{"formula": "third transition state in the aqueous cleavage of the Si-H bond of Si(SiH3)(NH2)(OH)-H (a cluster model of silicon with nitrogen) by F⁻", "case": "3 further explicit waters, etchant at 1 mol/L, associative path; at this point: Si-O forms", "xc": "ωB97M-V/SMD//B3LYP-D4", "WBI of the Si–H bond to the leaving group": 0.82, "IAO-derived charge of the silicon center [e]": 1.26, "leaving H atom charge (IAO) [e]": -0.24, "Wiberg index for the partially formed Si-O bond": 0.16}
{"formula": "polar orthorhombic (Pca21) Hf0.5Zr0.5O2 with Sn on 18.8% of the cation sites", "case": "stress-free, one quasi-random Hf13Zr13Sn6O64 cell, single domain, axis 1 the long one and 3 along the polarization as counted from fluorite", "xc": "LDA", "remark": "not checked against measurements", "d33,f with in-plane substrate clamping, along c [pm/V]": -6.43}